Simulation summary

Task: estimate the WC result for Ti4W3Al [Pmmm].
Answer: D(E) averaged from about 0.2 eV below to about 0.2 eV above EF 1.064 states/eV per atom

Task: estimate the PBEsol result for CrMoSi3C5 [R3m, No. 160].
Answer: D(E) averaged from about 0.2 eV below to about 0.2 eV above EF 0.189 states/eV per atom, spin polarization near the Fermi level 25.01 % and maximum spin magnetic moment on a single atom 1.694 Bohr magnetons

Task: estimate the r2SCAN result for Rh2PdZn3 [P4/mmm, No. 123] (at 8 GPa).
Answer: D(E) averaged from about 0.2 eV below to about 0.2 eV above EF 0.346 states/eV per atom

Q: What does r2SCAN+rVV10 give for Co5Al4Ge [P4/mmm, No. 123] (+1% uniaxial strain along [001], other dimensions held)?
A: The D(E) averaged from about 0.2 eV below to about 0.2 eV above EF is 0.357 states/eV per atom, the spin polarization near the Fermi level is 54.00 % and the maximum spin magnetic moment on a single atom is 0.786 Bohr magnetons.

Task: estimate the TM result for K2SeO4 [I4/mmm, No. 139] (on the lattice of K2TeO4).
Answer: D(E) averaged from about 0.2 eV below to about 0.2 eV above EF 0.246 states/eV per atom

Q: What does OFR2 give for ZrNbMo [Imma, No. 74]?
A: The D(E) averaged from about 0.2 eV below to about 0.2 eV above EF is 1.072 states/eV per atom.

Q: What does optB86b-vdW give for MnPb2 [I4/mcm, No. 140] (+4.5% shear strain between [110] and [001])?
A: The D(E) averaged from about 0.2 eV below to about 0.2 eV above EF is 0.707 states/eV per atom and the maximum spin magnetic moment on a single atom is 3.578 Bohr magnetons.

Q: What does optPBE-vdW give for Ge4C [R3m, No. 160]?
A: The D(E) averaged from about 0.2 eV below to about 0.2 eV above EF is 0.115 states/eV per atom.

Q: What does PBEsol give for Sn2GePb5 [P3m1, No. 156]?
A: The D(E) averaged from about 0.2 eV below to about 0.2 eV above EF is 0.264 states/eV per atom.

Task: estimate the optPBE-vdW result for Pt3Si2 [R-3m].
Answer: D(E) averaged from about 0.2 eV below to about 0.2 eV above EF 0.559 states/eV per atom

Task: estimate the HSE12s+SOC result for SrYAl4 [F-43m, No. 216].
Answer: D(E) averaged from about 0.2 eV below to about 0.2 eV above EF 0.477 states/eV per atom

Task: estimate the r2SCAN result for CrRu5 [Cmmm, No. 65].
Answer: D(E) averaged from about 0.2 eV below to about 0.2 eV above EF 1.172 states/eV per atom, G_Hill 166.9 GPa, Young's modulus E in the Hill approximation 426.9 GPa, Poisson's ratio (Hill) 0.279, polycrystalline longitudinal elastic wave velocity vl 6.837 km/s and vt (polycrystal) 3.788 km/s

Q: What does TM give for W3Ni2 [C2/m, No. 12]?
A: The D(E) averaged from about 0.2 eV below to about 0.2 eV above EF is 0.509 states/eV per atom.

Task: estimate the LAK result for ZrNi2Ge [P63/mmc].
Answer: D(E) averaged from about 0.2 eV below to about 0.2 eV above EF 0.694 states/eV per atom

Task: estimate the AM05 result for ZrPtAl [P63/mmc, No. 194].
Answer: D(E) averaged from about 0.2 eV below to about 0.2 eV above EF 0.618 states/eV per atom

When FeV (Pm-3m) is measured, the ordered moment is 1.14 μB (CsCl type, ordered, for Fe, approximate, derived from sublattice moments of 80% ordered sample).
Task: estimate the HSE06 result for B2 FeV (remark: doubtful).
Answer: D(E) averaged from about 0.2 eV below to about 0.2 eV above EF 0.379 states/eV per atom, spin polarization near the Fermi level 25.66 % and maximum spin magnetic moment on a single atom 3.126 Bohr magnetons

Task: estimate the r2SCAN result for Ti3Co [Immm].
Answer: D(E) averaged from about 0.2 eV below to about 0.2 eV above EF 1.086 states/eV per atom and mean Fermi speed 2.547 10⁵ m/s

Task: estimate the r2SCAN+SOC result for RuPtAgAl3 [Amm2, No. 38] (on the lattice of RuPtCuAl3).
Answer: D(E) averaged from about 0.2 eV below to about 0.2 eV above EF 0.431 states/eV per atom

Task: estimate the WC result for Ga3AlAsSb3 [P3m1, No. 156].
Answer: D(E) averaged from about 0.2 eV below to about 0.2 eV above EF 0.038 states/eV per atom

Q: What does LDA give for NbRu2In [Fm-3m, No. 225] (on the lattice of HfRu2In)?
A: The D(E) averaged from about 0.2 eV below to about 0.2 eV above EF is 0.114 states/eV per atom.

Task: estimate the HSE06 result for AlB2-type BaGa2.
Answer: D(E) averaged from about 0.2 eV below to about 0.2 eV above EF 0.460 states/eV per atom and mean Fermi speed 4.006 10⁵ m/s

Task: estimate the SCAN result for MoCu [P21/m] (on the lattice of MoAg).
Answer: D(E) averaged from about 0.2 eV below to about 0.2 eV above EF 0.547 states/eV per atom

Q: What does LDA give for CrB4 [Immm, No. 71] (+1.6% biaxial strain in the (001) plane)?
A: The D(E) averaged from about 0.2 eV below to about 0.2 eV above EF is 0.136 states/eV per atom.

Task: estimate the HSE03 result for ZrTiPd2Si4 [P4mm, No. 99].
Answer: D(E) averaged from about 0.2 eV below to about 0.2 eV above EF 0.439 states/eV per atom